Computed values

The reaction AsH3(g) → AsH2* + H* (dissociative adsorption) at the two atoms of the upper terrace's last dimer (bare Si and bare Si) on clean Si(001)-2×1 with rebonded SB steps (4.73 nm² cell) was studied in r²SCAN+rVV10 (remark: the steps were kept buckled, though a level form with spins is lower in some methods), where its d(As–Si) at the TS (bond formed) equals 2.42 Å, its d(H–Si) at the TS (bond formed) equals 2.16 Å, its d(As–H) at the TS (bond cleaved) equals 1.63 Å and its lower bound on the TS imaginary frequency equals 853 1/cm.